With r2SCAN on HSE06 geometries, we obtain for a S_N center in w-aluminum nitride (charge 0, spin 1/2, about Cs symmetry, nucleus: Al with 4 N at 1.86 to 1.90 Å, 4.99 Å from the atom with the most spin, mean of 2 alike) a ∫(ρ↑ − ρ↓) dV over the atom's Voronoi cell of 0.011 electrons.

With rev-vdW-DF2, we obtain for a 6-atom Bi cluster on monolayer 1T-PtSe2 (unreacted with the surface) (remark: the same calculation in r2SCAN+rVV10 missed its lab check) a heaped or upright minus flat-lying energy difference of -1.68 eV.